Within SCAN, RhGeS [P21/c] (at the lattice parameters of RhSnS) is found to have a calculated E_gap of 0.0 eV.
AuNaSe [Cmme] was studied in DFT (PBEsol), where its bulk modulus equals 24 GPa.
Within HSE06 hybrid DFT, BeHg2PbTe4 [R3m] is found to have a calculated direct gap E_g,dir of 0.943 eV.
Within SG4, Al2La4O [I4/mmm] is found to have a density of electronic states g(E) within roughly 0.2 eV on either side of the Fermi level of 0.903 states/eV per atom.
Within HSE06 hybrid DFT, InCd2Rh3 [P4/mmm] is found to have a formation enthalpy of -0.4 eV atom⁻¹.
Within DFT (PBEsol), wurtz-kesterite FeAg2SiS4 (90° magnetic spiral) is found to have a mean nearest-neighbour (NN) spacing of 2.244 Å.
Within DFT (PBEsol), Au2Cr [Pnma] (pressure: 3 GPa) is found to have a density of electronic states g(E) within roughly 0.4 eV on either side of the Fermi level of 0.672 states/eV per atom and a maximum local spin moment of 3.373 μB.
Within PET-OMat-S (machine-learned potential), Al4Ni2CoZr [P4/mmm] is found to have a lowest zone-centre optic mode frequency (negative when imaginary) of 95.63 cm⁻¹.
Within HSE06 hybrid DFT, WTiRb2N4 [I-4] (+2% (001) biaxial strain, out-of-plane dimension fixed) is found to have a calculated E_gap of 2.6 eV.
Within optPBE-vdW, FrRb2TaTe4 [P-42c] (P222 order with 33% unlike pairs) is found to have a hole conductivity effective mass (directional harmonic mean) of 1.008 m₀.
Within TPSS, LaKSeTe [R3m] is found to have a hole conductivity effective mass (directional harmonic mean) of 0.597 m₀.
Within r2SCAN meta-GGA, V2ZnMg3O8 [R-3m] (-1.2% uniaxial strain parallel to [0001]) is found to have a volume of 10 Å³ per atom.
NaAg2AlF6 [Fm-3m] (at 3 GPa) was studied in HSE06 hybrid DFT, where its volume equals 12 Å³ per atom.
Within DFT (PBEsol), Sn2Cd2MgS5 [R-3m] is found to have a volume of 21 Å³ per atom.
Al2Zn3S5Se [R3] was studied in LDA (VWN), where its calculated E_gap equals 2.1 eV.
TaFePb2O6 [Pmm2] (+2% uniaxial strain parallel to [001]) was studied in DFT (PBEsol) (remark: not the ground state), where its calculated E_gap equals 0.0 eV.